| Formula | Space group | System | Method | Remark | Result |
|---|---|---|---|---|---|
| HfSi(210) surface reaction SiCl2CH3* → SiClCH3* + Cl* (Si-terminated slab, cell edges b < c < a) | - | - | rev-vdW-DF2 | not checked against measurements | surface reaction energy ΔE, each adsorbate in its own cell -0.22 eV |
| low-cristobalite SiO2(101) (single-silanol coverage: 4.9 nm⁻²) | - | band of the C-C stretch of CH3 bonded to C (mixed with the N-C stretch of CH2 bonded to C and N; rock of CH3 bonded to C; the lower in wavenumber of 2 such; one mode per cell) at the reacting site before the step O-Hf(NEtMe)(OH)2* + H2O → O-Hf(OH)3* + HNEtMe (earlier: Hf(NEtMe)4 binds at O-H and loses NEtMe as HNEtMe, then H2O replaces the grafted group's NEtMe with OH, releasing HNEtMe (twice)), 1.6 nm² surface cell | PBEsol | - | average interatomic distance in the bonds that stretch 1.524 Å |
| diamond cubic Si | Fd-3m, No. 227 | (Ga(Si)–Mn(i)) defect complex, charge 0, spin 2, about Cs symmetry, nucleus: Si with 3 Si at 2.34 to 2.39 Å, 1 Ga at 2.45 Å and 1 Mn at 2.77 Å, 2.77 Å from the atom with the most spin | HSE06 | the isotropic part lacks core polarization | smallest-magnitude principal value of the ²⁹Si hyperfine tensor -5.36 MHz; ²⁹Si principal hyperfine coupling constant (intermediate in magnitude) -5.46 MHz; largest-magnitude principal value of the ²⁹Si hyperfine tensor -7.83 MHz |
| MoO2Cl2 on clean GaP(110) | - | 0.80 intact molecules per nm² | rev-vdW-DF2//r2SCAN+rVV10 | the same calculation in r2SCAN+rVV10 missed its lab check | E_slab+ads − E_slab − E_ads,free -1.43 eV |
| Ru(0001) surface with a (2×2) overlayer of O in hcp hollows at 0.25 ML coverage | - | band of the bend of CH bonded to two C and Pt (the 2nd highest in wavenumber of 7 such; one mode per cell) at the reacting site after the step Pt(MeCp)Me3 → Pt(MeCp)Me2* + Me*, 1.0 nm² surface cell | r2SCAN+rVV10 | the product may have lower forms | relative weight of the specified vibration in the band 78 % |
| Ag substituting for Al at the coincidence interface of Al-terminated θ-CuAl2(001) with two sheets of graphene | - | one solute per 1.08 nm² of interface, 3:20 surface-cell match, rotation angle 15°, graphene under 3.5% and -0.4% in-plane strain | r2SCAN+rVV10 | not checked against measurements; an idealized interface, with no sites tried inside the graphene | energy of the solute at its most stable segregation site minus that on a substitutional site in bulk CuAl2 -0.29 eV |
| rutile TiO2 | P4_2/mnm, No. 136 | (Ga(Ti)–Ga(Ti)) defect complex, in the q = -2 charge state | r²SCAN | such values missed their lab check, which had only other elements | initial-state chemical shift of the Ti 2p binding energy with respect to the defect-free host, averaged over 2 atoms located 3.1 Å from the center of the defect -0.20 eV; initial-state chemical shift of the Ti 2p binding energy with respect to the defect-free host, averaged over 2 atoms located 4.4 Å from the center of the defect -0.03 eV |
| an extra Ge atom in amorphous SiO2 with one OH group to six Si | - | charge 0, mean over cells' lowest sites | r²SCAN | the glass is a bond-switching model | atoms-in-molecules (AIM) charge on Ge 1.32 e; total spin moment of the cell 0.0 μB |
| bare monoclinic ZrO2(-111) | - | C atom (bonded to 3 H and N; one of 3 alike) of intact adsorbed NMe3, coverage 0.75 per nm² | r2SCAN on r2SCAN+rVV10 geometries | - | ground-state Bader charge of C 0.27 e; Bader charge of C with the core hole (hole charge included) -0.81 e; Bader electrons gained by the adsorbate upon core-hole creation (overestimates the charge transfer) 0.14; range of initial-state C 1s core-level shifts among like atoms (max − min) 0.29 eV |
| iridium(111) carrying a quarter monolayer of oxygen in fcc hollows, (2×2) | - | band of the C-C stretch of CH bonded to two C and Pt (mixed with the bend of CH bonded to two C and Pt; the higher in wavenumber of 2 such; one mode per cell) at the reacting site after the step Pt(MeCp)Me3 → C9H15Pt* + H* (Pt(MeCp)Me3 dissociates at a C-H bond of the ring's methyl), 1.0 nm² surface cell | r2SCAN+rVV10 | such values missed their lab check in r2SCAN+rVV10; the product may have lower forms | harmonic wavenumber 1495 cm-1; ω_harm (D in place of H) 1448 cm-1 |
| the aqueous cleavage of the Si-O bond of Si(OH)3-OSi(OH)3 (a cluster model of SiO2) by H3PO4 | - | 4 further explicit waters, etchant at 1 mol/L, associative path | LC-ωPBE-D3(BJ)/SMD//B3LYP-D4 | this method missed its lab check | G_rel of the reactant complex (RC) at 25 °C, with the infinitely separated reactants set to zero 11.5 kJ mol⁻¹; ΔG‡(TS1) vs. separated reactants (Si–O formation + H transfer, 25 °C) 58.8 kJ mol⁻¹; Gibbs free energy change for forming the intermediate adduct from the separated reactants at 25 °C 30.7 kJ mol⁻¹; ΔG‡ of TS2 (Si–O scission with 4 H transfers, 25 °C) measured from the separated reactants 68.2 kJ mol⁻¹; product-complex free energy at 25 °C, referenced to the free reactants 14.9 kJ mol⁻¹ |
| Re(0001) with 1.0 O per nm² on its terrace | - | etch step *Re + *O → ReO(g) (the Re is an adatom, and takes O from the terrace), 1.05 nm² cell | RPBE//r2SCAN+rVV10 | not checked against measurements; the open-shell product is less sure | overall barrier including desorption (largest rise from any state to a later one) 6.03 eV |